DFT results

compound, case, functional, Sn-C distance (bond that the reaction breaks) [Å], Sn-C Mayer bond order (bond that the reaction breaks), H-O distance (bond that the reaction breaks) [Å], H-O Mayer bond order (bond that the reaction breaks), Sn-O distance (bond that the reaction forms) [Å], Sn-O Mayer bond order (bond that the reaction forms)
initial complex formed between Sn(CH₃O)(CH₃)₃ and CH₃OH in the gas phase before protolytic cleavage to Sn(CH₃O)₂(CH₃)₂ and CH₄, in the singlet electronic state, ωB97X-D3(BJ), 2.12, 1.07, 0.98, 0.92, 3.30, 0.07